{"compound": "initially bare Ru(0001), then modified (added Cl: 7.9 per nm²)", "system": "recoil ejection of RuCl from the surface, kick along the outward normal to the group fragment of 1 Ru and 1 Cl as a whole with ligands that it shared with its neighbours, which has 9 Ru-Ru, 2 Ru-Cl and 2 Cl-Ru bonds to the surface and whose Ru lies 2.09 Å below the highest atom, 0.76 nm² cell at 0 K, one trajectory after a recoil of 10.08 eV", "method": "r2SCAN molecular dynamics", "rise of the fragment of 1 Ru and 1 Cl (at 129.54 fs) [Å]": 3.54, "rise of the fragment of 1 Ru and 1 Cl (at 154.46 fs) [Å]": 4.01, "rise of the fragment of 1 Ru and 1 Cl (at 183.98 fs) [Å]": 4.50, "rise of the fragment of 1 Ru and 1 Cl (at 218.86 fs) [Å]": 5.00, "rise of the fragment of 1 Ru and 1 Cl (at 263.52 fs) [Å]": 5.53}